DFT results

Compound; Space group; Functional; Remark; Formation energy referenced to the Cmm2 phases of GaAl3N2Sb2 and GaAl3N2As2 [meV/atom]
GaAl3N2SbAs; Cm, monoclinic; DFT-PBEsol; doubtful: the cell and its end members may not have kept one structure; 25.71